DFT results

| Formula | Space group | Case | Method | Result | experiment |
|---|---|---|---|---|---|
| BaGe3Si | I4mm | - | DFT (r2SCAN) | length of lattice vector a 4.690 Å; lattice constant c 10.85 Å; average distance from the Ge site to the atoms in its nearest-neighbour shell 2.654 Å | - |
| Pt2Mo-type MoNi2 | - | -3% biaxial strain parallel to (001) | DFT (r2SCAN) | length of lattice vector a 2.518 Å; cell length b 3.526 Å; lattice constant c 7.848 Å; crystallographic density Dx 10.17 g/cc; nearest-neighbor distance averaged over all atoms 2.501 Å; min. Mo–1NN distance 2.518 Å | - |
| Cr1 Ir6 Mo2 Zn3 | Cmmm | - | DFT (r2SCAN) | length of lattice vector a 3.948 Å; cell length b 11.85 Å; lattice constant c 7.146 Å; crystallographic density Dx 15.83 g/cc; nearest-neighbor distance averaged over all atoms 2.633 Å | - |
| Hf1 Pt1 Rh1 Zn1 | I-4m2 | - | DFT (r2SCAN) | length of lattice vector a 4.147 Å; lattice constant c 7.231 Å; crystallographic density Dx 14.47 g/cc; nearest-neighbor distance averaged over all atoms 2.751 Å | - |
| AgF2 (argentic fluoride) | P2_1/c | +0.5% biaxial strain parallel to (001) | DFT (PBEsol) | length of lattice vector a 3.642 Å; cell length b 5.132 Å; lattice constant c 5.824 Å; crystallographic density Dx 5.396 g/cc; nearest-neighbor distance averaged over all atoms 2.074 Å; min. Ag–1NN distance 2.074 Å | unstrained AgF2 (Pbca): density 5.942 g/cm³ (293 K) |
| Br6 Cs1 Hg1 Y1 | P312 | pressure: 2 GPa | DFT (r2SCAN) | length of lattice vector a 7.291 Å; lattice constant c 6.986 Å; crystallographic density Dx 4.657 g/cc; nearest-neighbor distance averaged over all atoms 2.857 Å; min. Y–1NN distance 2.782 Å; longest Y–neighbour distance in the first coordination sphere 2.782 Å | - |
| B2 Fe1 Mn3 | Fmm2 | +1% biaxial strain parallel to (001) | DFT (r2SCAN) | length of lattice vector a 4.068 Å; cell length b 7.071 Å; lattice constant c 7.137 Å; crystallographic density Dx 7.839 g/cc; nearest-neighbor distance averaged over all atoms 2.109 Å; min. Mn–1NN distance 2.146 Å | - |
| Al1 O1 Sc2 Ti1 | P4/mmm | - | DFT (r2SCAN) | length of lattice vector a 4.395 Å; lattice constant c 4.072 Å; crystallographic density Dx 3.817 g/cc; nearest-neighbor distance averaged over all atoms 2.292 Å | - |
| ordered In0.8Ga0.2P0.2As0.8 | R3m | - | DFT (PBEsol) | length of lattice vector a 4.214 Å; lattice constant c 51.70 Å; crystallographic density Dx 5.385 g/cc; nearest-neighbor distance averaged over all atoms 2.547 Å | - |
| Se5 Sn1 Zn4 | Imm2 | +0.5% biaxial strain parallel to (001) | DFT (r2SCAN) | length of lattice vector a 4.053 Å; cell length b 21.83 Å; lattice constant c 5.695 Å; crystallographic density Dx 5.110 g/cc; nearest-neighbor distance averaged over all atoms 2.494 Å; min. Zn–1NN distance 2.434 Å | - |
| scheelite-type barium tungsten oxide | - | +3% biaxial strain parallel to (001) | DFT (r2SCAN) | length of lattice vector a 5.813 Å; lattice constant c 12.31 Å; crystallographic density Dx 6.147 g/cc; nearest-neighbor distance averaged over all atoms 1.944 Å; min. Ba–1NN distance 2.729 Å; longest Ba–neighbour distance in the first coordination sphere 2.888 Å | unstrained BaWO4 (tetragonal, I41/a): a = 5.64, c = 12.689 Å, density 6.35 g/cm³ |
| PbO (plumbous oxide) | Pnma | - | r²SCAN+rVV10 | length of lattice vector a 12.05 Å; cell length b 3.494 Å; lattice constant c 3.566 Å; crystallographic density Dx 9.870 g/cc; nearest-neighbor distance averaged over all atoms 2.218 Å; min. O–1NN distance 2.218 Å | PbO (phase not stated): density 9.53 g/cm³ (specific gravity; yellow lead oxide, sold as litharge) |
| PtSiS | Pca21 | - | DFT (r2SCAN) | length of lattice vector a 5.798 Å; cell length b 5.886 Å; lattice constant c 5.746 Å; crystallographic density Dx 8.645 g/cc; nearest-neighbor distance averaged over all atoms 2.268 Å; mean interatomic distance between silicon and its 4 nearest neighbouring atoms 2.339 Å | - |
| ordered In0.8Al0.2As0.4Sb0.6 | Imm2 | - | DFT (r2SCAN) | length of lattice vector a 4.443 Å; cell length b 4.462 Å; lattice constant c 31.43 Å; crystallographic density Dx 5.337 g/cc; nearest-neighbor distance averaged over all atoms 2.701 Å | - |
| hexagonal barium dibromide | - | under uniaxial strain of -1.5% in the [1-100] direction | DFT (r2SCAN) | length of lattice vector a 8.461 Å; lattice constant c 4.904 Å; crystallographic density Dx 4.816 g/cc; nearest-neighbor distance averaged over all atoms 3.306 Å; min. Br–1NN distance 3.203 Å; longest Br–neighbour distance in the first coordination sphere 3.925 Å | unstrained BaBr2 (orthorhombic, Pnma): density 4.79 g/cm³ (298 K) |
| AuAg2 | C2/m | -2.25% biaxial strain in the (001) plane | DFT (r2SCAN) | length of lattice vector a 10.60 Å; cell length b 2.812 Å; lattice constant c 7.130 Å; crystallographic density Dx 13.39 g/cc; nearest-neighbor distance averaged over all atoms 2.812 Å; min. Ag–1NN distance 2.812 Å | - |
| In3 Ni3 Rh3 Sc1 Y2 | Imm2 | +1% biaxial strain parallel to (010) | DFT (r2SCAN) | length of lattice vector a 4.659 Å; cell length b 13.73 Å; lattice constant c 6.444 Å; crystallographic density Dx 8.477 g/cc; nearest-neighbor distance averaged over all atoms 2.739 Å; min. Rh–1NN distance 2.680 Å | - |
| antifluorite disodium sulfide | - | - | DFT (r2SCAN) | length of lattice vector a 6.491 Å; crystallographic density Dx 1.895 g/cc; nearest-neighbor distance averaged over all atoms 2.811 Å; mean interatomic distance between sulfur and its 8 nearest neighbouring atoms 2.811 Å | a = 6.526 Å (antifluorite), density 1.856 g/cm³ (cubic, 287 K) |
| Rb2NaInI4 | P2/m | - | DFT (r2SCAN) | length of lattice vector a 8.665 Å; cell length b 4.985 Å; lattice constant c 8.712 Å; crystallographic density Dx 3.813 g/cc; nearest-neighbor distance averaged over all atoms 3.451 Å; β (conventional cell) 109.2 degrees | - |
| Ba2 O6 S1 Sr1 | Fm-3m | pressure: 3 GPa | DFT (r2SCAN) | length of lattice vector a 8.122 Å; crystallographic density Dx 6.078 g/cc; nearest-neighbor distance averaged over all atoms 1.997 Å; min. Sr–1NN distance 2.373 Å; longest Sr–neighbour distance in the first coordination sphere 2.373 Å; relative change in volume ΔV/V0 -2.225 % | - |
| T′-lanthanum copper oxide | - | - | DFT (r2SCAN) | length of lattice vector a 3.991 Å; lattice constant c 12.62 Å; crystallographic density Dx 6.694 g/cc; nearest-neighbor distance averaged over all atoms 2.211 Å; min. Cu–1NN distance 1.996 Å; longest Cu–neighbour distance in the first coordination sphere 1.996 Å | a = 3.814, c = 13.15 Å (tetragonal, tetragonal approximation of orthorhombic structure); La2CuO4 (Cmce): density 7.03 g/cm³ (single crystal, annealed in N2) |
| GeO (germanous oxide) | Imm2 | pressure: 1 GPa | r²SCAN+rVV10 | length of lattice vector a 2.950 Å; cell length b 12.44 Å; lattice constant c 3.987 Å; crystallographic density Dx 4.024 g/cc; nearest-neighbor distance averaged over all atoms 1.933 Å; min. O–1NN distance 1.933 Å | - |
| CsRbCl2 | P4/mmm | - | DFT (r2SCAN) | length of lattice vector a 4.036 Å; lattice constant c 8.094 Å; crystallographic density Dx 3.643 g/cc; nearest-neighbor distance averaged over all atoms 3.472 Å | - |
| ordered Cd0.5Zn0.5O | C222 | - | DFT (r2SCAN) | length of lattice vector a 4.887 Å; cell length b 14.05 Å; lattice constant c 4.834 Å; crystallographic density Dx 6.298 g/cc; nearest-neighbor distance averaged over all atoms 2.030 Å | - |